DFT results

1. C<sub>3</sub>H<sub>12</sub>AlN in R3m, fixed C<sub>3</sub>H<sub>12</sub>GaN cell: MVS (remark: doubtful) hole mass (harmonic mean over directions) 3.399 m_e
2. Cl<sub>4</sub>HNa<sub>5</sub> in I4/mmm: r²SCAN hole mass (harmonic mean over directions) 3.026 m_e
3. CaO<sub>3</sub>Zr in P4/mbm: TASK (remark: doubtful) hole mass (harmonic mean over directions) 0.783 m_e
4. ordered Cd<sub>0.125</sub>Hg<sub>0.375</sub>Mg<sub>0.5</sub>S<sub>0.25</sub>Se<sub>0.75</sub> in Cm, +1% uniaxial deformation along [010]: PBEsol (remark: doubtful: the gap is so narrow that the bands may be inverted) hole mass (harmonic mean over directions) 0.146 m_e
5. Cu<sub>2</sub>S<sub>2</sub>Se<sub>2</sub>SiZn in Fmm2, at p = 12 GPa: MS2 hole mass (harmonic mean over directions) 0.481 m_e
6. C<sub>8</sub>H<sub>8</sub>OSe<sub>2</sub> in P-1, at p = 2 GPa: LDA hole mass (harmonic mean over directions) 2.135 m_e
7. Br<sub>5</sub>ClRb<sub>2</sub>Sn in I4mm: rSCAN (remark: doubtful) hole mass (harmonic mean over directions) 1.254 m_e
8. CCdN<sub>2</sub> in R-3m, -2.4% equibiaxial strain in (0001), other strain components zero: PBEsol (remark: doubtful) hole mass (harmonic mean over directions) 0.774 m_e
9. Al<sub>2</sub>Ba<sub>2</sub>O<sub>5</sub> in P4/mmm, at p = 20 GPa: r²SCAN (remark: doubtful) hole mass (harmonic mean over directions) 0.983 m_e
10. C<sub>7</sub>Si<sub>5</sub>Zr<sub>2</sub> in R3m: PBEsol hole mass (harmonic mean over directions) 0.332 m_e
11. COSe in R3m, +4.5% (10-10) biaxial strain: rVV10 (remark: doubtful) hole mass (harmonic mean over directions) 2.097 m_e
12. Cs<sub>2</sub>FNbO<sub>3</sub> in I4mm: PBEsol hole mass (harmonic mean over directions) 1.660 m_e
13. Br<sub>4</sub>Na<sub>2</sub>Zn in Cmmm: HSE06 (remark: doubtful) hole mass (harmonic mean over directions) 1.189 m_e
14. PbCd2ZnSe4 in Pm: optB88-vdW hole mass (harmonic mean over directions) 0.614 m_e
15. AlBaLaO<sub>4</sub> in Imma: PBEsol hole mass (harmonic mean over directions) 1.512 m_e
16. C<sub>24</sub>H<sub>14</sub>N<sub>2</sub>O<sub>2</sub>Te<sub>2</sub> in P2<sub>1</sub>/c: HSE06+D3 (remark: doubtful) hole mass (harmonic mean over directions) 4.396 m_e